First-principles data

Task: estimate the PBEsol result for Al in Fm-3m (-3.6% uniaxial strain along [111], other dimensions held).
Answer: calculated band gap 0.00 eV
In the lab, unstrained Al (Fm-3m) shows a band gap of 0 eV (a metal, no gap).

Task: estimate the r2SCAN result for NiAg₂Sn₂ in P6̄m2.
Answer: calculated band gap 0.00 eV

Task: estimate the r²SCAN+D3(BJ) result for Ag₂Al₂Se₃Te in C2.
Answer: calculated band gap 1.68 eV

Task: estimate the HSE06 result for Mg₃Pt₂Au in P4/mmm ((110) in-plane biaxial strain of -0.75%).
Answer: calculated band gap 0.00 eV